DFT results

Within HISS, tetragonal CoCuIn (I4mm, tetragonal) is found to have a Debye temperature from elastic wave velocities of 338.1 K.